Computed values

## interstitial B at the tetragonal MoSi2(110)/Si-terminated 3C-SiC(111) coincidence interface, A = 0.71 nm² per solute, coincidence lattice of 4:9 surface meshes, azimuthal rotation 0.1°, SiC strained by -2% and -2.3%
GGA-PBEsol results
remark: not checked against measurements; an idealized interface, with no sites tried inside the SiC
segregation energy at the most stable site, relative to an interstitial site in bulk MoSi2 (negative = favourable): -1.35 eV

## interstitial N at the coincidence interface of tetragonal MoSi2(110) with TiN(001), A = 1.06 nm² per solute, coincidence lattice of 6:12 surface meshes, azimuthal rotation 1.7°, TiN strained by 2.7% and -3.8%
r²SCAN results
remark: not checked against measurements; an idealized interface, with no sites tried inside the TiN
segregation energy at the most stable site, relative to an interstitial site in bulk MoSi2 (negative = favourable): -3.94 eV